compound, symmetry, system, theory, remark, ballistic electrical conductance per unit width with a rigid -0.2 eV shift of the Fermi level [G₀/nm], ballistic electrical conductance per unit width with a rigid -0.1 eV shift of the Fermi level [G₀/nm], ballistic electrical conductance per unit width with a rigid +0.1 eV shift of the Fermi level [G₀/nm], ballistic electrical conductance per unit width with a rigid +0.2 eV shift of the Fermi level [G₀/nm]
Ta, Im-3m, "freestanding (100) thin film (t = 1.16 nm), 7 monolayers, 300 K, transport along [001]", PBEsol + non-self-consistent spin-orbit coupling on rescaled r2SCAN geometries, not checked against measurements, 18.5, 17.1, 13.5, 11.6